r²SCAN+rVV10 gives CaPt2Al2 (P4/nmm) a density ρ of 8.79 g/cc, an energy relative to the most stable decomposition products of -16 meV atom⁻¹, a cohesive energy per atom of 5.46 eV per atom and a N(EF) of 0.47 per eV per atom.